BEEF-vdW on rescaled rev-vdW-DF2 geometries run on outward diffusion of P at the Si-terminated hexagonal MoSi2(10-11) surface, 1.4 P atoms/nm², from its most stable site up to 2.15 Å deep to that on the surface (remark: not checked against measurements; a host atom moved far off its site; metastable, as a structure with a displaced host atom lies over 1 eV lower; the saddle leads to a state with a displaced host atom) finished: energy barrier for the entire pathway, neglecting zero-point vibrational energy = 0.71 eV